First-principles data

## Mn2B3 (Cmcm)
r²SCAN results
average atomic basin volume of manganese from Bader analysis: 8.8 Å³
average atomic basin volume of boron from Bader analysis: 7.8 Å³

## Gd(NO₃)₃·6H₂O (No. 2)
r2SCAN+rVV10 shifted to the HSE06 gap results
real part of the refractive index at 589 nm with the electric field 35° off the a axis: 1.55
refractive index at 589 nm at 7° to the c axis: 1.57
real part of the refractive index at 589 nm with the electric field 55° off the a axis: 1.67